Simulation summary

Task: estimate the DD-RSH-CAM result for Sb on Ge's site in Ge4Se3S (P-1) (an ordered alloy, on the 2i site with 1 S + 2 Se neighbours at a mean 2.53 Å).
Answer: distance between Sb and its nearest neighbor S in the +1 charge state 2.50 Å, displacement of Sb from the lattice site in charge state +1 0.05 Å, distance between Sb and its nearest neighbor Se in the -1 charge state 2.66 Å and displacement of Sb from the lattice site in charge state -1 0.42 Å